Calculated properties

crystal; symmetry; case; method; mean transverse strain [%]
SiO2; P6_422, No. 181; uniaxial [1-100] strain of +1.5%; r2SCAN; -0.489
α-AlLiO2; -; uniaxial [0001] strain of -1.5%; PBE; 0.097
MoWN2; P-3m1; -1.2% uniaxial strain along [0001]; PBE; 0.367
TaAl5; R-3c; +0.75% uniaxial strain along [0001]; PBEsol; -0.183